When an O vacancy near the o-HfO2(100)/a-SiO2 interface (distance into orthorhombic HfO2 from interface 2: 1.8 Å, site with 3 Hf bonds) is calculated with HSE (remark: one site in one model; shallow levels aren't counted), the equilibrium defect charge state for EF at the orthorhombic HfO2 VBM is 2 e and the q_stable at EF = E_CBM of orthorhombic HfO2 is -2 e. We ran r²SCAN on an O vacancy near the o-HfO2(100)/a-Al2O3 interface (distance into orthorhombic HfO2 from interface 2: 4.6 Å, site with 3 Hf bonds) (remark: one site in one model; shallow levels aren't counted) and found that its equilibrium defect charge state for EF at the orthorhombic HfO2 VBM is 2 e and its q_stable at EF = E_CBM of orthorhombic HfO2 is -2 e.